DFT results

formula & system & method & remark & desorption energy of both gaseous products [eV] \\
\hline
Ta2O5 (amorphous, OH surface density 4.7/nm²) & etch step *Ta + *OH + HF(g) + H2O(g) → *Ta-F + H2O(g) + H2O(g) (HF turning OH into H2O, with H2O as the proton's relay), at a site with one Ta that starts bonded to O at 1.88, O at 1.89, O at 1.90, O at 1.91 and O at 2.05 Å, 1.27 nm² cell & HSE06-D3(BJ)//r2SCAN+rVV10 & not checked against measurements; a better way to the gas may need less; one patch of a glass that a learned potential made; the surface is metastable, as it has a lower form & 1.45 \\
monoclinic ZrO2(-111), hydroxylated, with 2.3 terminal and 2.3 μ-OH and 2.3 H2O per nm² & etch step *Zr + *OH + HF(g) + NH3(g) → *Zr-F + H2O(g) + NH3(g) (HF turning OH into H2O, with NH3 as the proton's relay), periodic slab with a lateral area of 1.33 nm² & rev-vdW-DF2//r2SCAN+rVV10 & not checked against measurements; a better way to the gas may need less; the product is barely a minimum & 1.69 \\
(0001)-oriented GaN whose top Ga sites are 75% NH2-covered and otherwise NH3-covered & etch step *Ga + *NH2 + HF(g) + HF(g) → *Ga-F + HF(g) + NH3(g) (HF turning NH2 into NH3, with a second HF as the proton's relay), lateral cell area of 1.05 nm² & ωB97M-V//r2SCAN+rVV10 & not checked against measurements; includes a rearrangement after desorption; the polar slab has an unscreened field & -0.75 \\